Computed values

Within DFT-r2SCAN, Sc2CF2 (R-3m, no. 166) is found to have a net spin moment of 0.0 μ_B/atom.
In experiments on KZnF3 (Pm-3m), the shear modulus is 39.2 GPa (perovskite, 295 K, Hill average of measured single-crystal constants, ultrasonic pulse). Within DFT-PBE, cubic perovskite KZnF3 is found to have a shear modulus of 33 GPa and a tensile modulus of 85 GPa.
NaBiCu2O4 (P4/nmm) was studied in DFT-r2SCAN, where its crystal density equals 7.02 g/cm3, its decomposition energy ΔE_d (compound minus competing phases) equals 72 meV per atom and its cohesive energy (E_coh) equals 3.86 eV atom⁻¹.
LiSr2Nb3O10 (I-4m2, no. 119) was studied in DFT-HSE06, where its calculated band gap equals 2.9 eV.
Within GW (G0W0 from HSE06), CH3NH3GeCl3 (R3m) is found to have a calculated band gap of 5.0 eV.
Within DFT-PBE, GdRhPdSn (F-43m, no. 216) is found to have a calculated band gap of 0.0 eV.
Within DFT-PBE, Cs6Pr4Te9 (P2/m, no. 10) is found to have a V/N of 47 A^3/atom.
Within r²SCAN+rVV10, Sn2Mo3O8 (R3m, no. 160) is found to have a crystal density of 5.39 g/cm3 and a cohesive energy (E_coh) of 5.58 eV atom⁻¹.
Within DFT-r2SCAN, CsAlTiO4 (R-3m, no. 166) is found to have a crystal density of 3.24 g/cm3, a decomposition energy ΔE_d (compound minus competing phases) of 57 meV per atom and a cohesive energy (E_coh) of 5.92 eV atom⁻¹.
Within PBE with spin-orbit coupling in second variation, FeReF7 (Cm, no. 8) is found to have a magnetocrystalline anisotropy constant K (PBE) of 1.25 MJ/m³, a GGA-PBE anisotropy energy E_MAE per magnetic atom of 0.500 meV and a μ_orb(PBE) of the highest-moment atom of 0.035 Bohr magnetons.
Within DFT-PBE, EuCo2Si2 (I4/mmm, no. 139) is found to have a net spin moment of 0.0 μ_B/atom.
Rb2MnS6 (R-3, no. 148) was studied in DFT-r2SCAN, where its V/N equals 23 A^3/atom.
LiAlS2 (F-43m, no. 216) was studied in DFT-r2SCAN, where its V/N equals 20 A^3/atom.
Within DFT-HSE06, Lu3O4Cl (Cm, no. 8) is found to have a V/N of 15 A^3/atom.
Within r²SCANh, ordered Li3Sb0.4As0.6 (P63/mmc, no. 194) is found to have a calculated band gap of 1.1 eV.
Within DFT-r2SCAN, LaThPS3 (P21/m, no. 11) is found to have a ΔE_f of -2.0 eV atom⁻¹.
VBr3 (C2/c) was studied in DFT-HSE06, where its maximum magnetic moment on an individual atom equals 1.79 Bohr magnetons and its magnetization equals 0.00 T.
Within DFT-HSE06, BaSO4 (C2/c, no. 15) is found to have a net spin moment of 0.0 μ_B/atom.
Li3CaMg2N3 (P63/mmc, no. 194) was studied in DFT-HSE06, where its calculated band gap equals 3.3 eV.
Within DFT-HSE06, NaVN2 (Cmce, no. 64) is found to have a calculated smallest direct band-gap energy E_g,dir of 2.01 eV.
Within DFT-r2SCAN, PaPdPtZn (P4/nmm) is found to have a net spin moment of 0.0 μ_B/atom.
NaOs2Cl6 (C2/m, no. 12) was studied in DFT-r2SCAN, where its maximum magnetic moment on an individual atom equals 0.36 Bohr magnetons, its magnetization equals 0.00 T and its FM stabilisation energy against the most favourable competing order equals 0.0 meV per magnetic atom.
Measurements on Co2O3 (phase not stated) find a band gap of 1.8 eV (approximate value). Within r²SCAN+U, Co2O3 (C2/m, no. 12) is found to have a calculated band gap of 1.4 eV.
NaMg3AlS5 (Cm) was studied in r²SCAN+rVV10, where its crystal density equals 2.69 g/cm3, its decomposition energy ΔE_d (compound minus competing phases) equals 53 meV per atom and its cohesive energy (E_coh) equals 4.10 eV atom⁻¹.